amorphous HfO2 with 6.7 OH per nm², reaction O-H* + Hf(NMe2)4 → O-Hf(NMe2)3* + HNMe2 (Hf(NMe2)4 = tetrakis(dimethylamido)hafnium) at a full inhibitor layer of CF3C2H4SH (bound by CF3C2H4SH + OH* → C3H4SF3* + H2O; 3.3 per nm²), 1.19 nm² cell by optB88-vdW//r2SCAN+rVV10 (remark: not checked against measurements; an unconfirmed saddle; one patch of a glass that a learned potential made) -> transition-state energy (relative to the separated reactants) -0.54 eV, activation barrier (from the adsorbed state) 0.52 eV, shift of the transition-state energy by the inhibitor (inhibited less uninhibited surface, each at its best site) 1.47 eV